When PtO2 adsorbed on Pt(111) is calculated with rev-vdW-DF2, the nearest-neighbor distance from adsorbate Pt to surface Pt is 2.61 Å, the shortest O-Pt distance (adsorbate O, surface Pt) is 1.98 Å and the r$_{max}$(Pt–O), adsorbate-internal bonds is 1.89 Å.